formula & symmetry & functional & heat of formation [eV per atom] & experiment \\
\hline
Na2O & Fm-3m & PET-OMat (a learned potential that was trained on PBE), at its own relaxed structure and not DFT's & -1.22 & formation enthalpy = -99.45 kcal/mol (291 K) \\